Within r2SCAN on HSE06 geometries, a Sb–In defect pair (Sb_Sn–In_Sn) in tetragonal rutile stannic oxide (charge +1, spin 1/2, about Cs symmetry, nucleus: Sn with 6 O at 2.07 to 2.08 Å, 3.7 Å from the atom with the most spin) (remark: the isotropic part lacks core polarization) is found to have an isotropic ¹¹⁹Sn hyperfine coupling constant A_iso of 24.6 MHz and an anisotropic ¹¹⁹Sn hyperfine coupling constant b (A∥ = a + 2b) of -0.39 MHz.